Calculated properties

amorphous SiO₂ with 4.1 OH/nm², reaction [C2H2N3]* + Ru(tmm)(CO)3 → [C2H2N3]Ru(tmm)(CO)2* + CO (Ru(tmm)(CO)3 = tricarbonyl(trimethylenemethane)ruthenium) at a full inhibitor layer of 1,2,4-triazole (bound by triazole + OH* → C2H2N3* + H2O; 3.4 per nm²), less one molecule per cell,, supercell area 1.45 nm², p_gas = 10 Pa by transition-state theory on optB88-vdW//r2SCAN+rVV10 (remark: not checked against measurements; from a constrained structure, not a true saddle; one patch of a glass that a learned potential made; the slab has a lower form; with estimated vibrations) -> log10 of the net turnover frequency in s⁻¹ at 150 °C, neglecting competing reactions -14.5, log10 of the net turnover frequency in s⁻¹ at 250 °C, neglecting competing reactions -11.9, log10 of the net turnover frequency in s⁻¹ at 350 °C, neglecting competing reactions -10.1